First-principles data

Within GGA-PBEsol, MoNiGa (space group #107) is found to have a stiffness matrix element C13 of 186.8 GPa, a stiffness matrix element C33 of 233.0 GPa, a stiffness matrix element C44 of 128.7 GPa, a direction-averaged Drude plasma frequency of 4.966 eV, a basal-plane Drude plasma energy ħω_p of 5.356 eV and a c-axis unscreened plasma energy of 4.075 eV. Within GAM, Cs2Ge2O3 (space group R-3m) is found to have a stiffness matrix element C13 of 5.97 GPa, a stiffness matrix element C33 of 23.17 GPa, a stiffness matrix element C44 of 8.66 GPa, a νH of 0.209, a longitudinal acoustic velocity (polycrystalline average) of 3.314 km/s and an aggregate shear-wave velocity VS of 2.010 km/s. HfTiZnIn (space group #99) was studied in GGA-PBEsol, where its stiffness matrix element C13 equals 89.93 GPa, its stiffness matrix element C33 equals 157.5 GPa, its stiffness matrix element C44 equals 82.20 GPa, its direction-averaged Drude plasma frequency equals 3.716 eV, its basal-plane Drude plasma energy ħω_p equals 4.256 eV and its ⟨ρλ⟩ (orientational average) equals 12.70 10⁻¹⁶ Ω m². Within GGA-PBEsol, Ti2MoNi (space group #123) is found to have a stiffness matrix element C13 of 113.1 GPa, a stiffness matrix element C33 of 286.8 GPa, a stiffness matrix element C44 of 40.15 GPa, a νH of 0.371, a longitudinal acoustic velocity (polycrystalline average) of 5.754 km/s and an aggregate shear-wave velocity VS of 2.609 km/s. LaEuPo2 (space group #123) was studied in HSE06 hybrid DFT, where its stiffness matrix element C13 equals 9.58 GPa, its stiffness matrix element C33 equals 105.8 GPa, its stiffness matrix element C44 equals 12.99 GPa, its maximum atom-resolved spin moment equals 6.996 Bohr magnetons, its νH equals 0.274 and its longitudinal acoustic velocity (polycrystalline average) equals 3.008 km/s. Within GGA-PBEsol, Co5In (space group #189) is found to have a stiffness matrix element C13 of 127.5 GPa, a stiffness matrix element C33 of 354.5 GPa, a stiffness matrix element C44 of 78.97 GPa, a maximum atom-resolved spin moment of 1.526 Bohr magnetons, a νH of 0.330 and a longitudinal acoustic velocity (polycrystalline average) of 5.414 km/s. Within GGA-PBEsol, YBiO2S (space group #156) is found to have a stiffness matrix element C13 of 85.22 GPa, a stiffness matrix element C33 of 183.6 GPa, a stiffness matrix element C44 of 68.60 GPa, a νH of 0.300, a longitudinal acoustic velocity (polycrystalline average) of 5.181 km/s and an aggregate shear-wave velocity VS of 2.767 km/s. InSiS3 (space group #162) was studied in rVV10, where its stiffness matrix element C13 equals 10.50 GPa, its stiffness matrix element C33 equals 38.72 GPa, its stiffness matrix element C44 equals 6.73 GPa and its νH equals 0.283. V2PdN (space group R-3m) was studied in GGA-PBEsol, where its stiffness matrix element C13 equals 151.5 GPa, its stiffness matrix element C33 equals 420.4 GPa, its stiffness matrix element C44 equals 80.56 GPa, its direction-averaged Drude plasma frequency equals 5.197 eV, its basal-plane Drude plasma energy ħω_p equals 5.729 eV and its ⟨ρλ⟩ (orientational average) equals 7.158 10⁻¹⁶ Ω m². MgLu2GeO6 (space group #148) was studied in GGA-PBEsol, where its stiffness matrix element C13 equals 44.37 GPa, its stiffness matrix element C33 equals 192.4 GPa, its stiffness matrix element C44 equals 60.27 GPa, its νH equals 0.257, its longitudinal acoustic velocity (polycrystalline average) equals 5.212 km/s and its aggregate shear-wave velocity VS equals 2.979 km/s. Within N12, La2AsSe (space group #123) is found to have a stiffness matrix element C13 of 19.00 GPa, a stiffness matrix element C33 of 175.7 GPa, a stiffness matrix element C44 of 23.85 GPa, a νH of 0.266, a longitudinal acoustic velocity (polycrystalline average) of 4.352 km/s and an aggregate shear-wave velocity VS of 2.458 km/s. Within GGA-PBEsol, CsKGaInCl6 (space group #146) is found to have a stiffness matrix element C13 of 16.23 GPa, a stiffness matrix element C33 of 25.92 GPa, a stiffness matrix element C44 of 8.79 GPa, a νH of 0.364, a longitudinal acoustic velocity (polycrystalline average) of 3.003 km/s and an aggregate shear-wave velocity VS of 1.390 km/s. YSc2InN4 (space group #99) was studied in GGA-PBEsol, where its stiffness matrix element C13 equals 118.2 GPa, its stiffness matrix element C33 equals 276.4 GPa, its stiffness matrix element C44 equals 126.3 GPa, its νH equals 0.231, its longitudinal acoustic velocity (polycrystalline average) equals 7.624 km/s and its aggregate shear-wave velocity VS equals 4.509 km/s. NbRh2Zn (space group I4/mmm) was studied in HSE06 hybrid DFT, where its stiffness matrix element C13 equals 199.3 GPa, its stiffness matrix element C33 equals 320.6 GPa, its stiffness matrix element C44 equals 113.9 GPa, its νH equals 0.326, its longitudinal acoustic velocity (polycrystalline average) equals 5.790 km/s and its aggregate shear-wave velocity VS equals 2.939 km/s. Within GGA-PBEsol, BeZn3SSe3 (space group #156) is found to have a stiffness matrix element C13 of 39.73 GPa, a stiffness matrix element C33 of 146.7 GPa, a stiffness matrix element C44 of 28.06 GPa, a νH of 0.296, a longitudinal acoustic velocity (polycrystalline average) of 4.862 km/s and an aggregate shear-wave velocity VS of 2.617 km/s. Within GGA-PBEsol, Fe2Ni3Au (space group #123) is found to have a stiffness matrix element C13 of 169.0 GPa, a stiffness matrix element C33 of 263.6 GPa, a stiffness matrix element C44 of 101.2 GPa, a maximum atom-resolved spin moment of 2.670 Bohr magnetons, a νH of 0.331 and a longitudinal acoustic velocity (polycrystalline average) of 5.232 km/s. Within HSE06+D3(BJ), Al4TeSeS2 (space group R3m) is found to have a stiffness matrix element C13 of 13.50 GPa, a stiffness matrix element C33 of 44.72 GPa, a stiffness matrix element C44 of 11.69 GPa and a νH of 0.249. Within GGA-PBEsol, Cu2AlBSe4 (space group #82) is found to have a stiffness matrix element C13 of 70.01 GPa, a stiffness matrix element C33 of 121.7 GPa, a stiffness matrix element C44 of 49.66 GPa, a νH of 0.306, a longitudinal acoustic velocity (polycrystalline average) of 5.082 km/s and an aggregate shear-wave velocity VS of 2.684 km/s. KRhS2 (space group #164) was studied in GGA-PBEsol, where its stiffness matrix element C13 equals 39.87 GPa, its stiffness matrix element C33 equals 111.7 GPa, its stiffness matrix element C44 equals 31.88 GPa, its νH equals 0.278, its longitudinal acoustic velocity (polycrystalline average) equals 5.324 km/s and its aggregate shear-wave velocity VS equals 2.951 km/s. Within rVV10, Sc2GeSb2Te7 (space group #164) is found to have a stiffness matrix element C13 of 19.08 GPa, a stiffness matrix element C33 of 46.00 GPa, a stiffness matrix element C44 of 14.79 GPa and a νH of 0.268. Within DFT-LDA, SiBiSe3 (space group #162) is found to have a stiffness matrix element C13 of 13.36 GPa, a stiffness matrix element C33 of 30.57 GPa, a stiffness matrix element C44 of 8.79 GPa and a νH of 0.291. MoAu8 (space group #139) was studied in GGA-PBEsol, where its stiffness matrix element C13 equals 170.8 GPa, its stiffness matrix element C33 equals 182.8 GPa, its stiffness matrix element C44 equals 40.97 GPa, its maximum atom-resolved spin moment equals 1.378 Bohr magnetons, its νH equals 0.442 and its longitudinal acoustic velocity (polycrystalline average) equals 3.330 km/s. CsLuSeTe (space group R3m) was studied in GGA-PBEsol, where its stiffness matrix element C13 equals 19.28 GPa, its stiffness matrix element C33 equals 73.17 GPa, its stiffness matrix element C44 equals 18.21 GPa, its νH equals 0.260, its longitudinal acoustic velocity (polycrystalline average) equals 3.064 km/s and its aggregate shear-wave velocity VS equals 1.744 km/s. Within GGA-PBEsol, KLuTe2 (space group #166) is found to have a stiffness matrix element C13 of 18.78 GPa, a stiffness matrix element C33 of 50.43 GPa, a stiffness matrix element C44 of 20.91 GPa, a νH of 0.241, a longitudinal acoustic velocity (polycrystalline average) of 3.122 km/s and an aggregate shear-wave velocity VS of 1.824 km/s.